{"formula": "TiPt₄Al", "sg": "Cmmm, orthorhombic", "case": "on the lattice of TiCu4Al", "xc": "TM", "average DOS within approximately ±0.2 eV of the Fermi level [states/eV per atom]": 0.573}
{"formula": "Pt3Cu", "sg": "P4/mmm", "case": "on the lattice of Au3Cu", "xc": "PBEsol", "average DOS within approximately ±0.2 eV of the Fermi level [states/eV per atom]": 1.667, "Fermi velocity averaged over the Fermi surface [10⁵ m/s]": 2.758, "isotropically averaged Drude plasma energy [eV]": 6.094, "free-carrier plasma energy in the ab plane [eV]": 6.280, "ħω_p,c [eV]": 5.704, "direction-averaged resistivity scaling figure of merit (ρ_0λ) [10⁻¹⁶ Ω m²]": 5.630}
{"formula": "rutile IrO₂", "case": "-1.2% biaxial strain in the (110) plane", "xc": "LAK", "average DOS within approximately ±0.2 eV of the Fermi level [states/eV per atom]": 0.471}
{"formula": "Sc₂Sn", "sg": "P6₃/mmc, hexagonal", "case": "on the lattice of Ti2Sn", "xc": "HISS", "average DOS within approximately ±0.2 eV of the Fermi level [states/eV per atom]": 0.848}
{"formula": "Mg₄Cu₃Ga", "sg": "P4/mmm, tetragonal", "xc": "r²SCAN", "average DOS within approximately ±0.2 eV of the Fermi level [states/eV per atom]": 0.272}
{"formula": "LaNiO₃", "sg": "Imma, orthorhombic", "case": "+2.25% shear strain between [010] and [001]", "xc": "PBEsol", "average DOS within approximately ±0.2 eV of the Fermi level [states/eV per atom]": 0.367, "E(ε) − E(0) [meV atom⁻¹]": 1.339, "shear stress [GPa]": 1.742}
{"formula": "ordered CdSnS₀.₅SeTe₀.₅", "sg": "Pmm2, orthorhombic", "case": "on the lattice of Sn2Pb2SSe2Te", "xc": "MS-B86bl", "average DOS within approximately ±0.2 eV of the Fermi level [states/eV per atom]": 0.200}
{"formula": "inverse Heusler Mn₂NiGa", "sg": "F4̄3m, cubic", "xc": "PBEsol+SOC", "average DOS within approximately ±0.2 eV of the Fermi level [states/eV per atom]": 1.633, "largest atomic spin magnetic moment [μB]": 3.310, "magnitude of the largest atomic orbital magnetic moment [μB]": 0.045}
{"formula": "NiGa2Se4", "sg": "I-4", "xc": "WC", "average DOS within approximately ±0.2 eV of the Fermi level [states/eV per atom]": 0.687, "spin polarisation in the vicinity of the Fermi level [%]": -35.16, "largest atomic spin magnetic moment [μB]": 0.828}
{"formula": "Nb₂C", "sg": "P3̄m1, trigonal", "case": "+1.6% biaxial strain in the (10-10) plane", "xc": "MS-B86bl", "average DOS within approximately ±0.2 eV of the Fermi level [states/eV per atom]": 0.382, "Fermi velocity averaged over the Fermi surface [10⁵ m/s]": 3.609, "E(ε) − E(0) [meV atom⁻¹]": 7.506, "⟨σ_∥⟩ (tension positive) [GPa]": 5.611}
{"formula": "W₅Ta₄", "sg": "C2/m, monoclinic", "case": "on the lattice of W5Mo4", "xc": "BEEF-vdW", "average DOS within approximately ±0.2 eV of the Fermi level [states/eV per atom]": 0.534}
{"formula": "Ti₄WRu₃", "sg": "I4/mmm, tetragonal", "xc": "PBEsol", "average DOS within approximately ±0.2 eV of the Fermi level [states/eV per atom]": 0.744, "polycrystalline shear modulus in the Voigt-Reuss-Hill approximation [GPa]": 91.50, "Hill-averaged Young's modulus [GPa]": 241.6, "c11 [GPa]": 346.3, "c12 [GPa]": 185.5, "c13 [GPa]": 140.9}
{"formula": "Sc₂TiNbGe₂", "sg": "P4̄m2, tetragonal", "xc": "r²SCAN", "average DOS within approximately ±0.2 eV of the Fermi level [states/eV per atom]": 0.725, "isotropically averaged Drude plasma energy [eV]": 2.507, "free-carrier plasma energy in the ab plane [eV]": 2.640, "ħω_p,c [eV]": 2.216, "direction-averaged resistivity scaling figure of merit (ρ_0λ) [10⁻¹⁶ Ω m²]": 21.48, "ab-plane ρ × λ [10⁻¹⁶ Ω m²]": 19.32}
{"formula": "Ca₂PbSb₂", "sg": "Immm, orthorhombic", "xc": "r²SCAN", "average DOS within approximately ±0.2 eV of the Fermi level [states/eV per atom]": 0.322}
{"formula": "NiAgIn", "sg": "Imma, orthorhombic", "xc": "TM", "average DOS within approximately ±0.2 eV of the Fermi level [states/eV per atom]": 0.472}
{"formula": "ZrNbGe2Sb2", "sg": "P4mm", "xc": "rev-vdW-DF2", "average DOS within approximately ±0.2 eV of the Fermi level [states/eV per atom]": 0.306}
{"formula": "Pt2PdCu3", "sg": "P4/mmm", "xc": "r²SCAN", "average DOS within approximately ±0.2 eV of the Fermi level [states/eV per atom]": 0.832, "isotropically averaged Drude plasma energy [eV]": 6.621, "free-carrier plasma energy in the ab plane [eV]": 6.892, "ħω_p,c [eV]": 6.042, "direction-averaged resistivity scaling figure of merit (ρ_0λ) [10⁻¹⁶ Ω m²]": 7.962, "ab-plane ρ × λ [10⁻¹⁶ Ω m²]": 6.961}
{"formula": "Ti₃RuRh₂", "sg": "P4/mmm, tetragonal", "xc": "MS2", "average DOS within approximately ±0.2 eV of the Fermi level [states/eV per atom]": 0.957}
{"formula": "ordered Sn₀.₂Ge₀.₈", "sg": "R3m, rhombohedral", "case": "+0.8% uniaxial strain along [0001]", "xc": "r²SCAN", "average DOS within approximately ±0.2 eV of the Fermi level [states/eV per atom]": 0.034, "E(ε) − E(0) [meV atom⁻¹]": 0.652, "uniaxial normal stress (compression negative) [GPa]": 1.018}
{"formula": "ZrAg₅O₃", "sg": "P31m, trigonal", "xc": "optB88-vdW", "average DOS within approximately ±0.2 eV of the Fermi level [states/eV per atom]": 0.153}
{"formula": "CaAg₂Ga₄", "sg": "I4/mmm, tetragonal", "xc": "LDA", "average DOS within approximately ±0.2 eV of the Fermi level [states/eV per atom]": 0.432}
{"formula": "BaZnInSn", "sg": "R3m, rhombohedral", "xc": "HSE06", "average DOS within approximately ±0.2 eV of the Fermi level [states/eV per atom]": 0.395, "Fermi velocity averaged over the Fermi surface [10⁵ m/s]": 5.924}
{"formula": "TaVRu₂", "sg": "P4/mmm, tetragonal", "xc": "r²SCAN", "average DOS within approximately ±0.2 eV of the Fermi level [states/eV per atom]": 1.455, "Fermi velocity averaged over the Fermi surface [10⁵ m/s]": 3.300}
{"formula": "Re₅Ga", "sg": "Cmmm, orthorhombic", "case": "+3% biaxial strain in the (100) plane", "xc": "r²SCAN", "average DOS within approximately ±0.2 eV of the Fermi level [states/eV per atom]": 0.947, "E(ε) − E(0) [meV atom⁻¹]": 28.88, "⟨σ_∥⟩ (tension positive) [GPa]": 9.539}
{"formula": "Hf₂AuB₂", "sg": "Cmmm, orthorhombic", "xc": "PBEsol", "average DOS within approximately ±0.2 eV of the Fermi level [states/eV per atom]": 0.397, "polycrystalline shear modulus in the Voigt-Reuss-Hill approximation [GPa]": 89.30, "Hill-averaged Young's modulus [GPa]": 231.4, "isotropically averaged Drude plasma energy [eV]": 5.523, "direction-averaged resistivity scaling figure of merit (ρ_0λ) [10⁻¹⁶ Ω m²]": 10.66, "polycrystalline Poisson's ratio ν (Hill average)": 0.296}
{"formula": "HfTaTiSi₆", "sg": "P2, monoclinic", "xc": "r²SCAN+D3(BJ)", "average DOS within approximately ±0.2 eV of the Fermi level [states/eV per atom]": 0.257}
{"formula": "CuGaSn", "sg": "P4/nmm, tetragonal", "xc": "r²SCAN", "average DOS within approximately ±0.2 eV of the Fermi level [states/eV per atom]": 0.356, "isotropically averaged Drude plasma energy [eV]": 7.760, "free-carrier plasma energy in the ab plane [eV]": 8.117, "ħω_p,c [eV]": 6.991, "direction-averaged resistivity scaling figure of merit (ρ_0λ) [10⁻¹⁶ Ω m²]": 9.785, "ab-plane ρ × λ [10⁻¹⁶ Ω m²]": 9.020}
{"formula": "AgLaCuGa₂", "sg": "I4̄m2, tetragonal", "case": "on the lattice of MgLaCuGa2", "xc": "LAK", "average DOS within approximately ±0.2 eV of the Fermi level [states/eV per atom]": 0.664}
{"formula": "CaPr2S3", "sg": "P-3m1", "xc": "HSE06", "average DOS within approximately ±0.2 eV of the Fermi level [states/eV per atom]": 0.313, "spin polarisation in the vicinity of the Fermi level [%]": 24.66, "largest atomic spin magnetic moment [μB]": 2.015}
{"formula": "MnGaSi", "sg": "I4/mmm, tetragonal", "case": "+2% biaxial strain in the (001) plane, other dimensions held", "xc": "SG4", "average DOS within approximately ±0.2 eV of the Fermi level [states/eV per atom]": 0.655, "E(ε) − E(0) [meV atom⁻¹]": 11.14, "⟨σ_∥⟩ (tension positive) [GPa]": 6.703}
{"formula": "Ni2Zn2Ge", "sg": "P-3m1", "xc": "LDA", "average DOS within approximately ±0.2 eV of the Fermi level [states/eV per atom]": 0.438}
{"formula": "FeSi2", "sg": "Fm-3m", "case": "+1.2% biaxial strain in the (001) plane", "xc": "MS-PBEl", "average DOS within approximately ±0.2 eV of the Fermi level [states/eV per atom]": 0.872, "Fermi velocity averaged over the Fermi surface [10⁵ m/s]": 4.116, "E(ε) − E(0) [meV atom⁻¹]": 1.341, "⟨σ_∥⟩ (tension positive) [GPa]": 1.568}